Computed values

With r2SCAN+rVV10, we obtain for HfO₂:(Sr,Nb) in the polar Pca2₁ phase, on 6.25% and 12.5% of cation sites respectively (zero external stress, random alloy modelled by one Hf₂₆Nb₄Sr₂O₆₄ SQS) an average AIM (Bader) charge of Nb of 2.87 e, an average AIM (Bader) charge of Hf of 2.73 e, an average AIM (Bader) charge of Sr of 1.59 e and an average AIM (Bader) charge of O of -1.34 e.